Simulation summary

| compound | space group | method | incompressibility [GPa] |
|---|---|---|---|
| DyKMo$_2$O$_8$ | No. 60 | r2SCAN | 36 |
| Al$_2$CuTi | No. 123 | r2SCAN | 127 |